Calculated properties

Crystal, Symmetry, System, Theory, Remark, Principal ⁸⁹Y hyperfine value (smallest in size) [MHz], Principal ⁸⁹Y hyperfine value (middle in size) [MHz], Principal ⁸⁹Y hyperfine value (largest in size) [MHz]
AlN, -, "point defect Y_Al, charge +1, spin 1/2, about Cs symmetry, nucleus: Y with 5 N at 2.14 to 2.84 Å, part of the defect, 2.21 Å from the atom with the most spin", HSE06 hybrid DFT, the isotropic part lacks core polarization, 0.75, 1.45, -41.1
C-type Y2O3, -, "(N_O–N_O) defect complex, charge +2, spin 1, about C2 symmetry, nucleus: Y with 4 O at 2.18 to 2.21 Å and 2 N at 2.36 Å, 2.36 Å from the atom with the most spin", HSE06 hybrid DFT, the isotropic part lacks core polarization, 1.89, 11.3, 12.2
ordered Hf0.5Zr0.5O2, Pc, "(Ga_Hf–Y_Zr) defect complex, polar orthorhombic phase, Hf and Zr in alternate (001) planes, charge -1, spin 1/2, about C1 symmetry, nucleus: Y with 8 O at 2.13 to 3.05 Å, part of the defect, 2.42 Å from the atom with the most spin", HSE06 hybrid DFT, this charge is never the stable one; the isotropic part lacks core polarization, 0.49, 1.90, 2.03